Simulation summary

CoTaTe5 (Cmcm) by DFT-r2SCAN (remark: doubtful: it includes the strain energy of another functional's geometry) → formation energy -0.24 eV per atom
Ta2CrS6 (P-31m) by HSE06+D3(BJ) (remark: doubtful: it includes the strain energy of another functional's geometry) → formation energy -1.14 eV per atom
VMoS2Te2 (R3m) by MACE-MPA-0 (machine-learned potential) (remark: doubtful: it includes the strain energy of another functional's geometry) → formation energy -0.53 eV per atom
HgSb2 (P-3m1) by DFT-HSE06 (remark: doubtful: it includes the strain energy of another functional's geometry) → formation energy 0.04 eV per atom